{"compound": "RbYCuCl5", "space_group": "C2/c", "method": "r2SCAN+rVV10 shifted to the HSE06 gap", "refractive index at long wavelengths": 1.73, "electronic permittivity": 2.99, "refractive index at 589 nm": 1.76, "birefringence at long wavelengths": 0.043, "birefringence at 589 nm": 0.054, "Abbe number": 28}
{"compound": "HfLi2TeO6", "space_group": "R3, no. 146", "method": "r2SCAN meta-GGA", "elastic constant (C15) [GPa]": -13.5}
{"compound": "Na3Ce2(CO3)4F", "space_group": "P63/mmc", "method": "r2SCAN+U", "site moments (Ce) [μB]": 0.95}
{"compound": "La5CaTe6", "space_group": "C2/m, no. 12", "method": "r2SCAN+rVV10", "volume [Å³ per atom]": 33.4}